Computed values

- Sr4Zr4O11 [Pm]: r2SCAN+SOC spin splitting of the valence band 0.00 meV, coefficient α of the SOC-induced valence-band spin splitting 0.08 eV Å, split-off gap in the conduction band 0.069 eV, conduction band spin-splitting energy 0.00 meV
- C14H18O3 [P21, monoclinic]: r2SCAN+SOC spin splitting of the valence band 0.00 meV, conduction band spin-splitting energy 0.00 meV
- Rb2SrBe2H8 [R-3m, rhombohedral]: r2SCAN+SOC spin splitting of the valence band 0.00 meV, coefficient α of the SOC-induced valence-band spin splitting 0.00 eV Å, conduction band spin-splitting energy 0.00 meV, conduction-band spin-splitting constant α 0.00 eV Å
- SbPSe3 [Pnma, orthorhombic]: r2SCAN+SOC spin splitting of the valence band 0.00 meV, coefficient α of the SOC-induced valence-band spin splitting 0.00 eV Å, conduction band spin-splitting energy 0.00 meV, conduction-band spin-splitting constant α 0.00 eV Å
- NaLiCO3 [P-6, hexagonal]: r2SCAN+SOC spin splitting of the valence band 0.00 meV, conduction band spin-splitting energy 0.00 meV
- Ba3WO6 [C2/m, monoclinic]: r2SCAN+SOC spin splitting of the valence band 0.00 meV, coefficient α of the SOC-induced valence-band spin splitting 0.00 eV Å, conduction band spin-splitting energy 0.00 meV, conduction-band spin-splitting constant α 0.00 eV Å
- PH4Br [P4/nmm]: r2SCAN+SOC spin splitting of the valence band 0.00 meV, coefficient α of the SOC-induced valence-band spin splitting 0.00 eV Å, conduction band spin-splitting energy 0.00 meV, conduction-band spin-splitting constant α 0.00 eV Å
- Ca2LaSbO6 [Pc]: r2SCAN+SOC spin splitting of the valence band 3 meV, conduction band spin-splitting energy 0.00 meV